## ordered AlP0.25As0.25Sb0.5 (P3m1), In-on-Al substitution (next to 1 As and 3 Sb), 1 in 36
r²SCAN results
calculated widest gap near the Fermi level: 0.696 eV
calculated gap between filled and empty levels: 0.696 eV

## Ti4Fe5Al (P4/mmm), neutral Ti vacancy (14-fold site), 40-atom cell
PBEsol results
density of states within about 0.4 eV of the Fermi level: 0.743 states/eV per atom
spin polarisation near the Fermi level: -24.90 %
net spin moment of the cell: 4.168 μB
largest spin moment on one atom: 1.021 μB

## ordered Mg0.5Zn0.5O (Pmc2_1), N-on-O substitution (next to 3 Mg and 1 Zn), 1 in 16
r²SCAN+D3(BJ) results
substitution energy: 5.68 eV

## K3NiO2 (P4_2/mnm), neutral interstitial O, 24-atom cell
PBEsol results
density of states within about 0.4 eV of the Fermi level: 0.467 states/eV per atom
spin polarisation near the Fermi level: -84.65 %
net spin moment of the cell: 6 μB
largest spin moment on one atom: 1.309 μB

## Ga2Ge2O7 (P2_1/c), Bi-on-Ge substitution, 1 in 8
r²SCAN results
net spin moment of the cell: 1 μB
largest spin moment on one atom: 0.260 μB

## HfS2 (R-3m), sheet, 3 layers
optB88-vdW results
electron effective mass: 0.40 electron masses

## yttrium triiodide, Hf-on-Y substitution in a sheet, 1 in 8
LDA results
ionization energy: 4.10 eV

## HgSnBi2 (Fm-3m), (110) surface, 8.1 Å film
PBEsol results
remark: doubtful
density of states within about 0.2 eV of the Fermi level: 0.559 states/eV per atom

## Rb2CdF2Cl2, slab model of the (100) surface, about 9 Å thick (on the ordered crystal's own axes), with Cu for the outermost Cd
PBEsol results
mean distance to the nearest neighbour: 2.414 Å
height between the outermost atoms: 6.978 Å
distance from a replaced site to the nearest atom of the rest of the film: 2.132 Å

## RbGaP (C2/m), (010) surface, 5.9 Å film
rMS-RPBEl results
ionization energy: 2.35 eV

## ZrBrCl, neutral antisite Cl on the Br sublattice in a sheet, 36-atom cell
HISS results
remark: doubtful
electron affinity: 2.80 eV

## Ca5Ir3O12 (P-62m), Co substituting for Ir, 1 in 6
HSE06 results
remark: doubtful: the cells may be in different spin or electronic states, so their differences needn't come from the stated change
density of states within about 0.4 eV of the Fermi level: 0.081 states/eV per atom

## BaLaPd2Ga2 (P-3m1)
HSE06 results
remark: doubtful: it includes the strain energy of another functional's geometry
formation energy: -0.79 eV per atom

## Ru2IrRhCo (C2/c)
mBEEF results
remark: doubtful: it includes the strain energy of another functional's geometry
formation energy: 0.05 eV per atom

## (010)-oriented Pt5Cu surface (Cmmm), 17.4 Å film
r²SCAN results
mean distance to the nearest neighbour: 2.703 Å
distance between the film's outermost nuclei: 15.44 Å
shortest distance between two atoms: 2.684 Å

## Ti5AlPb2 (I4/mcm), (100) surface, 10.6 Å film
optPBE-vdW results
remark: doubtful: it includes the strain energy of another functional's geometry
surface energy: 1.46 J/m²

## Cr3Si-type Mo3Pt
PBEsol results
density of states within about 0.4 eV of the Fermi level: 0.965 states/eV per atom

## ordered Ba0.25Ca0.75RuO3 (Pm)
PBEsol results
mean distance from Ca to its 8 nearest neighbours: 2.493 Å
mean distance from Ba to its 8 nearest neighbours: 2.665 Å

## MgNi3F8 (R-3m), sheet, 2 layers
HSE06 results
magnetic moment: 0.50 μB per atom

## Ruddlesden-Popper K3Ni2F7, Cs-on-K substitution (9-fold site), 1 in 6
AM05 results
remark: not the ground state
net spin moment of the cell: 8 μB
largest spin moment on one atom: 1.687 μB

## ordered Mg0.5Zn0.25Cd0.25S (Cm)
MS-B86bl results
volume: 23.1 Å³ per atom

## ordered BaIn0.5Ga1.5 (Fmmm)
TASK results
density of states within about 0.4 eV of the Fermi level: 0.417 states/eV per atom

## TlCu2InCl6 (R-3)
PBEsol results
lattice constant a: 6.589 Å
lattice constant c: 21.54 Å

## La3YBiSb3 (Amm2)
PET-OMat-S (machine-learned potential) results
bulk modulus: 50 GPa

## CrMn3Ni2 (Amm2)
MEAM (force field) results
shear modulus (Hill average): 51.42 GPa
Young's modulus (Hill average): 139.1 GPa
highest zone-centre vibration of the computed cell: 247.5 cm⁻¹
Poisson's ratio (Hill average): 0.353
longitudinal speed of sound in a polycrystal: 5.401 km/s
transverse speed of sound in a polycrystal: 2.574 km/s

## MgCdSeTe (Cc), neutral Se vacancy, 32-atom cell, from the pure elements
PET-OMat-S (machine-learned potential) results
formation energy: 3.15 eV

## LaAuSb (P6_3/mmc), Cd-on-Sb substitution, 1 in 12
MACE-MPA-0+D3(BJ) (machine-learned potential) results
substitution energy: 1.47 eV

## CaZr2TeO8 (Cmmm)
optB88-vdW results
calculated widest gap near the Fermi level: 2.223 eV
calculated gap between filled and empty levels: 2.223 eV

## (101)-oriented Mg3Au2In surface (P4/mmm), 12.5 Å film
HSE03+SOC results
calculated band gap: 0.00 eV

## (010)-oriented lutetium disilicate surface (P2_1/c), 15.9 Å film
HISS results
ionization energy: 8.48 eV

## (010)-oriented ZrAgAl surface (Cmcm), 8.0 Å film
HSE06 results
calculated band gap: 0.00 eV

## Y3GaSe6 (Cmc2_1)
r²SCAN results
calculated band gap: 1.93 eV